Within B3LYP-D4/C-PCM with no outer waters, [Mn(C2O4)(H2O)4](aq) (octahedral, sextet, ligand bound by 2 carboxyl O; ligand, in any protonation state: oxalate) is found to have a bond length from Mn to the ligand's carboxyl O of 2.150 Å, a shortest bond length from Mn to water of 2.222 Å and a longest bond length from Mn to water of 2.258 Å.